- monoclinic CuHgF$_{7}$ [P2$_{1}$]: SCAN largest atom-resolved magnetic moment 1.16 Bohr magnetons, magnetization 0.00 T, ferromagnetic stabilization energy relative to the lowest competing magnetic order -116 meV per magnetic atom
- trigonal Fe$_{3}$Co$_{2}$Ni [P$\bar{3}$m1]: r2SCAN+rVV10 largest atom-resolved magnetic moment 3.10 Bohr magnetons, magnetization 2.32 T, magnitude of the spin polarisation of the Fermi-level density of states 82 %, ferromagnetic stabilization energy relative to the lowest competing magnetic order 96 meV per magnetic atom
- Fe3Sb2O4Br4 [Cmce]: r2SCAN+U+rVV10 (remark: the magnetic order is undecided) largest atom-resolved magnetic moment 3.30 Bohr magnetons, magnetization 0.00 T, ferromagnetic stabilization energy relative to the lowest competing magnetic order -5 meV per magnetic atom
- triclinic CuZnV$_{2}$O$_{6}$ [P1]: r2SCAN+U largest atom-resolved magnetic moment 0.72 Bohr magnetons, magnetization 0.11 T
- Ta2NiO4Se2 [C2/c]: DFT (r2SCAN) largest atom-resolved magnetic moment 1.31 Bohr magnetons, magnetization 0.00 T, ferromagnetic stabilization energy relative to the lowest competing magnetic order -91 meV per magnetic atom
- Cs2Ti2NbTe5 [P-6m2]: DFT (r2SCAN) (remark: the magnetic order is undecided) largest atom-resolved magnetic moment 1.18 Bohr magnetons, magnetization 0.00 T, magnitude of the spin polarisation of the Fermi-level density of states 0.00 %, ferromagnetic stabilization energy relative to the lowest competing magnetic order -2 meV per magnetic atom
- tetragonal Mn$_{3}$Ni [P4/mmm]: DFT (r2SCAN) largest atom-resolved magnetic moment 3.75 Bohr magnetons, magnetization 1.04 T, magnitude of the spin polarisation of the Fermi-level density of states 29 %, ferromagnetic stabilization energy relative to the lowest competing magnetic order -148 meV per magnetic atom
- monoclinic CeScCdH$_{7}$ [C2/m]: DFT (r2SCAN) (remark: the magnetic order is undecided) largest atom-resolved magnetic moment 0.72 Bohr magnetons, magnetization 0.10 T, magnitude of the spin polarisation of the Fermi-level density of states 91 %